Simulation summary

compound & symmetry & functional & remark & E$_{form}$ [eV/atom] \\
\hline
CoNi$_2$Ga$_3$ intermetallic & #123 & WC & doubtful: it includes the strain energy of another functional's geometry & -0.34 \\
V$_3$NiO$_8$ (vanadium nickel oxide) & #8 & LDA & doubtful: it includes the strain energy of another functional's geometry & -2.42 \\
AgAuGe$_4$P$_4$ & #13 & PBEsol & - & 0.12 \\
MgCo2Si & Fm-3m & RPA@PBEsol & doubtful: it includes the strain energy of another functional's geometry & -0.19 \\